Simulation summary

## CuAuSn (P4_2/mmc, tetragonal)
HISS+SOC results
N(E) within ~0.4 eV of EF: 0.303 states/eV per atom

## Cu3Sc3SeS5 (P31m, trigonal)
DFT (PBEsol) results
remark: doubtful
CBM effective mass: 1.32 mₑ